DFT results

[r2SCAN+rVV10] bare α-Al2O3(0001), reaction Al(dmae)3* + 3 H* (on O) → Al vacancy holding 3 H + Al(dmae)3(g) (dmae = 2-dimethylaminoethoxide) at a top Al atom (originally bonded to 3 O), 1.37 nm² cell (remark: not checked against measurements; a state may be metastable; crowded by its periodic images): desorption energy of the etching product = 6.49 eV